DFT results

| Compound | Space group | Case | Method | Remark | Result |
|---|---|---|---|---|---|
| theta-Al2O3 | - | H_i–Hf_Al complex, charge -1, spin 1/2, on the Al site with 6 O at a mean 1.93 Å, about Cs symmetry, nucleus: O with 3 Al at 1.86 to 1.94 Å and 1 Hf at 2.10 Å, 2.1 Å from the atom with the most spin | PBEsol on HSE06 geometries | - | ¹⁷O A_iso -59.1 MHz; electron–nuclear dipolar coupling constant T for ¹⁷O (A∥ = A_iso + 2T) -10.6 MHz; ¹⁷O quadrupole coupling constant 1.64 MHz; spin density integrated over the atom's Voronoi cell 0.090 electrons |
| HfSiO4 | I41/amd | Co on Hf's site, charge -3, spin 1, about C2v symmetry, nucleus: O with 1 Si at 1.60 Å, 1 Hf at 2.10 Å and 1 Co at 2.15 Å, 2.15 Å from the atom with the most spin, mean of 2 alike | DD-PBE0 on HSE06 geometries | - | ¹⁷O A_iso -15.6 MHz; electron–nuclear dipolar coupling constant T for ¹⁷O (A∥ = A_iso + 2T) -1.46 MHz; ¹⁷O quadrupole coupling constant -2.52 MHz; spin density integrated over the atom's Voronoi cell 0.008 electrons |
| hexagonal La2O3 | P-3m1 | vanadium (V, which isn't a vacancy) on La's site, charge +1, spin 1/2, about Cs symmetry, nucleus: O with 1 V at 1.77 Å and 3 La at 2.61 to 2.72 Å, 1.77 Å from the atom with the most spin, mean of 2 alike | DD-PBE0 on HSE06 geometries | - | ¹⁷O A_iso 4.17 MHz; electron–nuclear dipolar coupling constant T for ¹⁷O (A∥ = A_iso + 2T) -2.72 MHz; ¹⁷O quadrupole coupling constant 0.90 MHz; spin density integrated over the atom's Voronoi cell -0.015 electrons |
| monoclinic HfO2 | P21/c | interstitial Rh, charge 0, spin 1/2, about C1 symmetry, nucleus: O with 3 Hf at 2.07 to 2.15 Å and 1 Rh at 2.30 Å, 2.3 Å from the atom with the most spin | r2SCAN on HSE06 geometries | this charge is never the stable one; in a test radical the isotropic part was over 25% off the all-electron value | ¹⁷O A_iso -46.7 MHz; electron–nuclear dipolar coupling constant T for ¹⁷O (A∥ = A_iso + 2T) -11.8 MHz |
| alpha-quartz GeO2 | P3_121 | Si_Ge–Al_Ge complex, charge 0, spin 1/2, about C1 symmetry, nucleus: O with 1 Si at 1.60 Å and 1 Al at 1.70 Å, 2.72 Å from the atom with the most spin | r2SCAN on HSE06 geometries | HSE06, which gave the structure, may spread the hole too far; in a test radical the isotropic part was over 25% off the all-electron value | ¹⁷O A_iso -6.23 MHz; electron–nuclear dipolar coupling constant T for ¹⁷O (A∥ = A_iso + 2T) -11.6 MHz |
| monoclinic O2Zr | P2_1/c | Au_Zr, charge 0, spin 1/2, about C1 symmetry, nucleus: O with 1 Au at 1.98 Å and 2 Zr at 2.11 to 2.16 Å, 2.78 Å from the atom with the most spin | HSE06 hybrid DFT | this charge is never the stable one | ¹⁷O A_iso -5.63 MHz; electron–nuclear dipolar coupling constant T for ¹⁷O (A∥ = A_iso + 2T) -3.35 MHz; ¹⁷O quadrupole coupling constant -7.33 MHz; asymmetry parameter of the electric-field-gradient (EFG) tensor 0.35; spin density integrated over the atom's Voronoi cell 0.017 electrons; site-projected net spin of s character (PAW sphere) 0.001 electrons |
| B1 MgO | - | Na_Mg–B_Mg complex, charge +1, spin 1/2, about C1 symmetry, nucleus: O with 6 Mg at 2.10 to 2.17 Å, 2.68 Å from the atom with the most spin | HSE06 hybrid DFT | - | ¹⁷O A_iso -18.1 MHz; electron–nuclear dipolar coupling constant T for ¹⁷O (A∥ = A_iso + 2T) -22.3 MHz; ¹⁷O quadrupole coupling constant -2.53 MHz; asymmetry parameter of the electric-field-gradient (EFG) tensor 0.22; spin density integrated over the atom's Voronoi cell 0.133 electrons; site-projected net spin of s character (PAW sphere) 0.003 electrons |
| α-quartz O2Si | P3_221 | Sn_Si–Hf_Si complex, charge -1, spin 1/2, about C1 symmetry, nucleus: O with 2 Si at 1.61 to 1.62 Å, 3.14 Å from the atom with the most spin | PBEsol on HSE06 geometries | a lower, rearranged state exists | ¹⁷O A_iso -39.7 MHz; electron–nuclear dipolar coupling constant T for ¹⁷O (A∥ = A_iso + 2T) -3.79 MHz; ¹⁷O quadrupole coupling constant -5.38 MHz; spin density integrated over the atom's Voronoi cell 0.060 electrons |
| C-type O3Y2 | - | V_Y–V_O complex, charge -2, spin 1/2, on the Y site with 6 O at a mean 2.28 Å, about C1 symmetry, nucleus: O with 4 Y at 2.23 to 2.38 Å, 2.25 Å from the atom with the most spin | HSE06 hybrid DFT | - | ¹⁷O A_iso -9.01 MHz; electron–nuclear dipolar coupling constant T for ¹⁷O (A∥ = A_iso + 2T) -1.41 MHz; spin density integrated over the atom's Voronoi cell 0.011 electrons; site-projected net spin of s character (PAW sphere) 0.001 electrons; local p-channel spin population (PAW-sphere projection) 0.006 electrons |
| rutile SnO2 | P42/mnm | Cd on Sn's site, charge +1, spin 3/2, about C1 symmetry, nucleus: O with 2 Sn at 2.12 to 2.13 Å and 1 Cd at 2.31 Å, with the most spin, mean of 2 alike | r2SCAN on HSE06 geometries | in a test radical the isotropic part was over 25% off the all-electron value | ¹⁷O A_iso -25.5 MHz; electron–nuclear dipolar coupling constant T for ¹⁷O (A∥ = A_iso + 2T) -30.6 MHz |
| anatase O2Ti | I4_1/amd | Ni_Ti, charge +1, spin 1/2, about Cs symmetry, nucleus: O with 1 Ni at 1.88 Å and 2 Ti at 1.96 to 1.99 Å, 2.6 Å from the atom with the most spin, mean of 2 alike | DD-PBE0 on HSE06 geometries | a lower, rearranged state exists | ¹⁷O A_iso -7.52 MHz; electron–nuclear dipolar coupling constant T for ¹⁷O (A∥ = A_iso + 2T) -6.56 MHz; ¹⁷O quadrupole coupling constant -6.89 MHz; spin density integrated over the atom's Voronoi cell 0.031 electrons |
| HfO4Zr | Pc | Y_Hf–Mg_Hf complex, polar orthorhombic phase, Hf and Zr in alternate (001) planes, charge 0, spin 1/2, about C1 symmetry, nucleus: O with 2 Zr at 2.03 to 2.06 Å and 1 Y at 2.25 Å, 2.66 Å from the atom with the most spin | r2SCAN on HSE06 geometries | a lower, rearranged state exists; in a test radical the isotropic part was over 25% off the all-electron value | ¹⁷O A_iso -7.26 MHz; electron–nuclear dipolar coupling constant T for ¹⁷O (A∥ = A_iso + 2T) -5.88 MHz |
| β-Ga2O3 | C2/m | Ti on Ga's site next to a vacancy of Ga, charge +1, spin 1/2, on the Ga site with 4 O at a mean 1.84 Å and the Ga site with 4 O at a mean 1.84 Å, about C2 symmetry, nucleus: O with 2 Ga at 1.87 to 2.03 Å and 1 Ti at 2.05 Å, 3.15 Å from the atom with the most spin, mean of 2 alike | PBEsol on HSE06 geometries | the ground state is unsure; may be spin-contaminated | ¹⁷O A_iso 32.3 MHz; electron–nuclear dipolar coupling constant T for ¹⁷O (A∥ = A_iso + 2T) 68.4 MHz; ¹⁷O quadrupole coupling constant -4.36 MHz; spin density integrated over the atom's Voronoi cell -0.437 electrons |
| antiferrodistortive O3SrTi | - | V_O–Mg_Ti complex, charge +1, spin 1/2, on the O site with 4 Sr and 2 Ti at a mean 2.49 Å, about C1 symmetry, nucleus: O with 2 Ti at 1.95 to 2.23 Å and 3 Sr at 2.63 to 2.89 Å, with the most spin, mean of 2 alike | HSE06 hybrid DFT | this charge is never the stable one; some of the distortion may be the host's own | ¹⁷O A_iso -47.4 MHz; electron–nuclear dipolar coupling constant T for ¹⁷O (A∥ = A_iso + 2T) -75.1 MHz; ¹⁷O quadrupole coupling constant -7.47 MHz; asymmetry parameter of the electric-field-gradient (EFG) tensor 0.23; spin density integrated over the atom's Voronoi cell 0.474 electrons; site-projected net spin of s character (PAW sphere) 0.009 electrons |
| zircon-type O4SiZr | - | P_Si–Al_Si complex, charge +1, spin 1/2, about Cs symmetry, nucleus: O with 1 Si at 1.63 Å and 2 Zr at 2.12 to 2.31 Å, 2.79 Å from the atom with the most spin, mean of 2 alike | DD-PBE0 on HSE06 geometries | - | ¹⁷O A_iso -5.50 MHz; electron–nuclear dipolar coupling constant T for ¹⁷O (A∥ = A_iso + 2T) -5.65 MHz; ¹⁷O quadrupole coupling constant 2.86 MHz; spin density integrated over the atom's Voronoi cell 0.030 electrons |